First-principles data

Within PBE, OsPTa [Pnma, #62] is found to have a formation energy of -0.57 eV/atom.
Within r2SCAN+U, Mg2Mn3O8 [R-3m] is found to have a largest site-resolved magnetic moment of 2.64 μ_B, a net magnetization of 0.79 T and an energy by which FM order is favored over the best competing order of 1 meV per magnetic atom.